Simulation summary

| Compound | Space group | System | Functional | Result | experiment |
|---|---|---|---|---|---|
| MoTiN | #109 | - | PET-OMat-S (machine-learned potential) | arithmetic mean of the Voigt and Reuss shear moduli 75.59 GPa; isotropic Young's modulus in the Voigt–Reuss–Hill (VRH) scheme 201.9 GPa; elastic modulus C11 385.4 GPa; elastic modulus C12 163.0 GPa; elastic modulus C13 143.5 GPa; elastic modulus C33 236.0 GPa | - |
| ordered Cs0.75K0.25Br | #221 | - | PBEsol | arithmetic mean of the Voigt and Reuss shear moduli 5.99 GPa; isotropic Young's modulus in the Voigt–Reuss–Hill (VRH) scheme 15.56 GPa; highest Gamma-point phonon wavenumber of the calculated cell 87.37 cm⁻¹; ΔH_mix relative to KBr (Fm-3m) and CsBr (Fm-3m) 21.03 meV per atom; isotropic Poisson ratio (VRH) 0.299; aggregate compressional wave velocity VP 2.432 km/s | - |
| ordered In0.5Ga0.5BN2 | #82 | - | PET-OMAD-S (machine-learned potential) | arithmetic mean of the Voigt and Reuss shear moduli 142.5 GPa; isotropic Young's modulus in the Voigt–Reuss–Hill (VRH) scheme 357.8 GPa; elastic modulus C11 421.5 GPa; elastic modulus C12 160.8 GPa; elastic modulus C13 189.5 GPa; elastic modulus C33 295.7 GPa | - |
| ordered K2Te0.75Se0.25 | #221 | - | PET-OMAD-S (machine-learned potential) | arithmetic mean of the Voigt and Reuss shear moduli 7.32 GPa; isotropic Young's modulus in the Voigt–Reuss–Hill (VRH) scheme 18.86 GPa; highest Gamma-point phonon wavenumber of the calculated cell 139.8 cm⁻¹; ΔH_mix relative to K2Te (Fm-3m) and K2Se (Fm-3m) 4.753 meV per atom; isotropic Poisson ratio (VRH) 0.288; aggregate compressional wave velocity VP 3.111 km/s | - |
| SiC (silicon carbide) | #156 | - | PET-OMAD-S (machine-learned potential) | arithmetic mean of the Voigt and Reuss shear moduli 154.3 GPa; isotropic Young's modulus in the Voigt–Reuss–Hill (VRH) scheme 368.3 GPa; elastic modulus C11 460.1 GPa; elastic modulus C12 87.44 GPa; elastic modulus C13 54.80 GPa; elastic modulus C33 488.8 GPa | SiC (α (mainly 6H), P63mc): shear modulus 195 GPa (ceramic, hot-pressed, Al-based sintering aid, ultrasonic wave speeds); SiC (α, P63mc): Young's modulus 440 GPa (particles) |
| Ga2Au | #225 | same cell size and shape as PtGa2 | MACE-MPA-0 (machine-learned potential) | arithmetic mean of the Voigt and Reuss shear moduli 12.80 GPa; isotropic Young's modulus in the Voigt–Reuss–Hill (VRH) scheme 37.15 GPa; elastic modulus C11 134.1 GPa; elastic modulus C12 121.6 GPa; elastic modulus C44 20.58 GPa; isotropic Poisson ratio (VRH) 0.451 | - |
| GaHgO2 | #194 | - | PET-MAD-S 1.6 (machine-learned potential) | arithmetic mean of the Voigt and Reuss shear moduli 37.87 GPa; isotropic Young's modulus in the Voigt–Reuss–Hill (VRH) scheme 103.7 GPa; elastic modulus C11 240.3 GPa; elastic modulus C12 94.42 GPa; elastic modulus C13 49.42 GPa; elastic modulus C33 323.9 GPa | - |
| Sn2AgPd | #164 | - | PET-OMat-S (machine-learned potential) | arithmetic mean of the Voigt and Reuss shear moduli 13.20 GPa; isotropic Young's modulus in the Voigt–Reuss–Hill (VRH) scheme 37.08 GPa; elastic modulus C11 70.04 GPa; elastic modulus C12 58.20 GPa; elastic modulus C13 58.97 GPa; elastic modulus C33 94.93 GPa | - |
| Mg4Ba | #139 | - | MACE-MPA-0 (machine-learned potential) | arithmetic mean of the Voigt and Reuss shear moduli 6.85 GPa; isotropic Young's modulus in the Voigt–Reuss–Hill (VRH) scheme 18.70 GPa; elastic modulus C11 24.52 GPa; elastic modulus C12 22.68 GPa; elastic modulus C13 20.38 GPa; elastic modulus C33 31.30 GPa | - |
| YKS2 | #166 | - | PBEsol | arithmetic mean of the Voigt and Reuss shear moduli 30.04 GPa; isotropic Young's modulus in the Voigt–Reuss–Hill (VRH) scheme 74.23 GPa; elastic modulus C11 96.60 GPa; elastic modulus C12 25.85 GPa; elastic modulus C13 25.50 GPa | - |
| Be2C (beryllium carbide) | #225 | (001) plane strained biaxially by -1.6% | PBEsol | arithmetic mean of the Voigt and Reuss shear moduli 255.8 GPa; isotropic Young's modulus in the Voigt–Reuss–Hill (VRH) scheme 560.1 GPa; strain energy per atom 7.469 meV per atom; average in-plane normal stress (+ tensile, − compressive) -10.24 GPa; isotropic Poisson ratio (VRH) 0.095 | unstrained Be2C (CaF2 type, Fm-3m): Young's modulus 314.4 GPa; unstrained Be2C (Fm-3m): Poisson's ratio 0.1 (ceramic, 298 K, hot pressed, 92% dense, 90-96% pure) |
| AlBP2 | #160 | uniaxially strained by +0.8% along [0001] | PBEsol | arithmetic mean of the Voigt and Reuss shear moduli 72.39 GPa; isotropic Young's modulus in the Voigt–Reuss–Hill (VRH) scheme 176.8 GPa; elastic modulus C11 198.2 GPa; elastic modulus C12 47.07 GPa; elastic modulus C13 48.93 GPa | - |
| rock-salt SrSe | Fm-3m | at 2 GPa | PBEsol | arithmetic mean of the Voigt and Reuss shear moduli 31.86 GPa; isotropic Young's modulus in the Voigt–Reuss–Hill (VRH) scheme 79.95 GPa; elastic modulus C11 129.8 GPa; elastic modulus C12 16.62 GPa; elastic modulus C44 21.25 GPa | - |
| VLuS4 | #141 | - | PBEsol | arithmetic mean of the Voigt and Reuss shear moduli 23.12 GPa; isotropic Young's modulus in the Voigt–Reuss–Hill (VRH) scheme 61.98 GPa; elastic modulus C11 122.5 GPa; elastic modulus C12 20.59 GPa; elastic modulus C13 41.91 GPa | - |
| TiNbMoRu | F-43m | - | SevenNet-0 (machine-learned potential) | arithmetic mean of the Voigt and Reuss shear moduli 29.30 GPa; isotropic Young's modulus in the Voigt–Reuss–Hill (VRH) scheme 84.08 GPa; elastic modulus C11 260.5 GPa; elastic modulus C12 191.3 GPa; elastic modulus C44 26.23 GPa; isotropic Poisson ratio (VRH) 0.435 | - |
| InGa3Sb4 | P-4m2 | - | PET-OMAD-S (machine-learned potential) | arithmetic mean of the Voigt and Reuss shear moduli 23.53 GPa; isotropic Young's modulus in the Voigt–Reuss–Hill (VRH) scheme 60.30 GPa; elastic modulus C11 82.86 GPa; elastic modulus C12 19.39 GPa; elastic modulus C13 35.63 GPa; elastic modulus C33 66.82 GPa | - |
| Pd2LuSi2 | #139 | - | PET-OMAD-S (machine-learned potential) | arithmetic mean of the Voigt and Reuss shear moduli 42.24 GPa; isotropic Young's modulus in the Voigt–Reuss–Hill (VRH) scheme 114.7 GPa; elastic modulus C11 171.4 GPa; elastic modulus C12 92.56 GPa; elastic modulus C13 123.0 GPa; elastic modulus C33 209.8 GPa | - |
| AgRuTa2 | #139 | - | PET-OMAD-S (machine-learned potential) | arithmetic mean of the Voigt and Reuss shear moduli 43.36 GPa; isotropic Young's modulus in the Voigt–Reuss–Hill (VRH) scheme 121.9 GPa; elastic modulus C11 223.7 GPa; elastic modulus C12 218.1 GPa; elastic modulus C13 186.0 GPa; elastic modulus C33 333.3 GPa | - |
| CaCN2 (calcium cyanamide) | #166 | - | PBEsol | arithmetic mean of the Voigt and Reuss shear moduli 19.57 GPa; isotropic Young's modulus in the Voigt–Reuss–Hill (VRH) scheme 54.02 GPa; elastic modulus C11 103.0 GPa; elastic modulus C12 38.45 GPa; elastic modulus C13 56.79 GPa | - |
| LuAsO4 | I41/amd | - | PBEsol | arithmetic mean of the Voigt and Reuss shear moduli 64.15 GPa; isotropic Young's modulus in the Voigt–Reuss–Hill (VRH) scheme 167.9 GPa; elastic modulus C11 257.6 GPa; elastic modulus C12 46.22 GPa; elastic modulus C13 100.7 GPa | - |
| ordered Al0.5Ga0.5P | #115 | - | PET-OMAD-S (machine-learned potential) | arithmetic mean of the Voigt and Reuss shear moduli 43.71 GPa; isotropic Young's modulus in the Voigt–Reuss–Hill (VRH) scheme 111.0 GPa; highest Gamma-point phonon wavenumber of the calculated cell 426.1 cm⁻¹; ΔH_mix relative to GaP (F-43m) and AlP (F-43m) 3.785 meV per atom; isotropic Poisson ratio (VRH) 0.270; aggregate compressional wave velocity VP 6.540 km/s | - |
| zinc-blende InSb | F-43m | at 2 GPa | PBEsol | arithmetic mean of the Voigt and Reuss shear moduli 20.77 GPa; isotropic Young's modulus in the Voigt–Reuss–Hill (VRH) scheme 54.99 GPa; elastic modulus C11 69.92 GPa; elastic modulus C12 42.88 GPa; elastic modulus C44 27.71 GPa; isotropic Poisson ratio (VRH) 0.323 | InSb (ZnS type, F-43m) at ambient pressure: C11 67.2 GPa (single crystal, adiabatic), C12 36.7 GPa (single crystal, adiabatic), C44 30.2 GPa (single crystal, adiabatic); InSb (sphalerite, F-43m) at ambient pressure: Poisson's ratio 0.27; InSb (zincblende, F-43m) at ambient pressure: shear modulus 24.2 GPa (isotropic polycrystal average), Young's modulus 61.9 GPa (isotropic polycrystal average) |
| CsCl-type cesium iodide | #221 | - | PET-OMAD-S (machine-learned potential) | arithmetic mean of the Voigt and Reuss shear moduli 8.13 GPa; isotropic Young's modulus in the Voigt–Reuss–Hill (VRH) scheme 19.92 GPa; elastic modulus C11 25.15 GPa; elastic modulus C12 5.59 GPa; elastic modulus C44 7.18 GPa; isotropic Poisson ratio (VRH) 0.226 | shear modulus 7.2 GPa, Young's modulus 18 GPa (cubic, 293 K, polycrystal average from single-crystal data), C11 24.46 GPa (CsCl type, single crystal, 298 K), C12 6.61 GPa (CsCl type, single crystal, 298 K, adiabatic), C44 6.3 GPa (CsCl type, single crystal, 298 K), Poisson's ratio 0.26 (CsCl type) |
| BiBaLi | #194 | - | PET-OMAD-S (machine-learned potential) | arithmetic mean of the Voigt and Reuss shear moduli 20.56 GPa; isotropic Young's modulus in the Voigt–Reuss–Hill (VRH) scheme 49.18 GPa; elastic modulus C11 59.03 GPa; elastic modulus C12 11.00 GPa; elastic modulus C13 17.30 GPa; elastic modulus C33 36.76 GPa | - |